Computed values

Compound  Space group  Method  Result
LaAuSi₂  R3̄m  DFT-r2SCAN  density 7.862 g/cm³; mean distance to the nearest neighbour 2.683 Å; lattice constant a 4.168 Å; lattice constant c 16.51 Å; mean distance from the Au site to its 6 nearest neighbours 2.559 Å
La₂Pd₂PSbO₂  P4mm  DFT-PBEsol  density 7.527 g/cm³; mean distance to the nearest neighbour 2.409 Å; lattice constant a 4.197 Å; lattice constant c 8.456 Å; mean distance from the Sb site to its 4 nearest neighbours 2.639 Å